At the PBE+D3(BJ) level, InPN2 in No. 156 shows a density of states within about 0.2 eV of the Fermi energy of 0.219 states/eV per atom.
According to r2SCAN+D3(BJ), a sheet of 1T-TiSe2 in P-3m1 (1 layer) has a density of states within about 0.2 eV of the Fermi energy of 0.270 states/eV per atom.
At the DFT-r2SCAN level, the Mo3Al(0 1 0) surface in No. 71 (4.4 Å film) shows a density of states within about 0.2 eV of the Fermi energy of 1.044 states/eV per atom.
According to DFT-r2SCAN, the layered LiTiO2(11-20) surface (5.8 Å film) has a density of states within about 0.2 eV of the Fermi energy of 0.391 states/eV per atom.
According to DFT-PBEsol, ThCr2Si2-type BaRu2As2 in No. 139 has a density of states within about 0.2 eV of the Fermi energy of 0.361 states/eV per atom.
At the DFT-PBE level, the ordered Ta0.5Nb0.5N(0 1 0) surface in No. 26 (5.7 Å film) shows a density of states within about 0.2 eV of the Fermi energy of 0.418 states/eV per atom.
At the DFT (LDA) level, the Si3CGe2(1 0 0) surface in No. 119 (9.1 Å film) shows a density of states within about 0.2 eV of the Fermi energy of 0.255 states/eV per atom.
At the PBEsol+D3(BJ) level, the CuGaOS(11-20) surface in No. 156 (5.2 Å film) shows a density of states within about 0.2 eV of the Fermi energy of 0.197 states/eV per atom.
According to DFT-PBEsol, the (11-20) surface of WC-type NbN in P-6m2 (7.3 Å film) has a density of states within about 0.2 eV of the Fermi energy of 0.566 states/eV per atom.
According to DFT-PBE, the alpha-Ca(1 1 0) surface (17.4 Å film) has a density of states within about 0.2 eV of the Fermi energy of 1.339 states/eV per atom.
According to DFT (LDA), the (100) surface of Fe4Co in C2/m (10.4 Å film) (remark: doubtful) has a density of states within about 0.2 eV of the Fermi energy of 1.883 states/eV per atom.
At the PBE+D3(BJ) level, NbWTe4 in No. 8 shows a density of states within about 0.2 eV of the Fermi energy of 0.520 states/eV per atom.